{"compound": "non-crystalline La-Al-Si-O-N (cation ratio La:Al:Si = 85:9:6, N/(N+O) = 0.18)", "method": "r2SCAN with HSE06's shift", "remark": "a learned potential made the glass", "computed band gap energy by the Tauc method [eV]": 3.34, "optical constant n at 633 nm": 2.170}
{"compound": "non-crystalline Ta0.56Y0.44Ox", "method": "r2SCAN with HSE06's shift", "remark": "a learned potential made the glass", "computed band gap energy by the Tauc method [eV]": 4.93, "optical constant n at 633 nm": 2.049}
{"compound": "non-crystalline NbSiOx (Nb:Si = 87:13)", "method": "r2SCAN with HSE06's shift", "remark": "a learned potential made the glass", "computed band gap energy by the Tauc method [eV]": 4.19}
{"compound": "non-crystalline Si-Ba-Al-O-N (cation ratio Si:Ba:Al = 86:9:5, N/(N+O) = 0.65)", "method": "r2SCAN with HSE06's shift", "remark": "a learned potential made the glass", "computed band gap energy by the Tauc method [eV]": 4.84, "optical constant n at 633 nm": 1.871}
{"compound": "non-crystalline HfAlOx (Hf:Al = 90:10)", "method": "r2SCAN with HSE06's shift", "remark": "a learned potential made the glass", "computed band gap energy by the Tauc method [eV]": 5.45, "optical constant n at 633 nm": 2.059}
{"compound": "non-crystalline Zr-Hf-Y-O-N (cation ratio Zr:Hf:Y = 61:20:19, N/(N+O) = 0.5)", "method": "r2SCAN with HSE06's shift", "remark": "a learned potential made the glass", "computed band gap energy by the Tauc method [eV]": 3.11, "optical constant n at 633 nm": 2.503}
{"compound": "non-crystalline Pb0.43La0.29Te0.28Ox", "method": "r2SCAN with HSE06's shift", "remark": "a learned potential made the glass", "computed band gap energy by the Tauc method [eV]": 3.04, "optical constant n at 633 nm": 2.140}
{"compound": "amorphous Hf52Sc48 oxynitride with 29% N", "method": "r2SCAN with HSE06's shift", "remark": "a learned potential made the glass", "computed band gap energy by the Tauc method [eV]": 3.67, "optical constant n at 633 nm": 2.316}
{"compound": "non-crystalline Al-Hf-O-N (cation ratio Al:Hf = 57:43, N/(N+O) = 0.12)", "method": "r2SCAN with HSE06's shift", "remark": "a learned potential made the glass", "computed band gap energy by the Tauc method [eV]": 4.72, "optical constant n at 633 nm": 1.950}
{"compound": "non-crystalline Ca0.5Al0.28Si0.22Ox", "method": "r2SCAN with HSE06's shift", "remark": "a learned potential made the glass", "computed band gap energy by the Tauc method [eV]": 5.59, "optical constant n at 633 nm": 1.679}
{"compound": "non-crystalline Ge–As–Te (30 at.% Ge, 27 at.% As and 43 at.% Te)", "method": "r2SCAN with HSE06's shift", "remark": "a learned potential made the glass; this method failed a lab check: Tauc gap, between like materials", "computed band gap energy by the Tauc method [eV]": 0.650}
{"compound": "amorphous Zr65Hf27Ba8 oxide", "method": "r2SCAN with HSE06's shift", "remark": "a learned potential made the glass", "computed band gap energy by the Tauc method [eV]": 5.19, "optical constant n at 633 nm": 2.094}
{"compound": "non-crystalline In–Ge–Te (20 at.% In, 8 at.% Ge and 72 at.% Te)", "method": "r2SCAN with HSE06's shift", "remark": "a learned potential made the glass; this method failed a lab check: Tauc gap, between like materials", "computed band gap energy by the Tauc method [eV]": 0.743}
{"compound": "non-crystalline Al0.47Ca0.38Si0.15Ox", "method": "r2SCAN with HSE06's shift", "remark": "a learned potential made the glass", "computed band gap energy by the Tauc method [eV]": 5.75, "optical constant n at 633 nm": 1.680}
{"compound": "non-crystalline Zr-Hf-Al-Si-O-N (cation ratio Zr:Hf:Al:Si = 64:16:12:8, N/(N+O) = 0.11)", "method": "r2SCAN with HSE06's shift", "remark": "a learned potential made the glass", "computed band gap energy by the Tauc method [eV]": 4.06, "optical constant n at 633 nm": 2.182}
{"compound": "non-crystalline Hf0.52Ta0.48Ox", "method": "r2SCAN with HSE06's shift", "remark": "a learned potential made the glass", "computed band gap energy by the Tauc method [eV]": 4.70, "optical constant n at 633 nm": 2.143}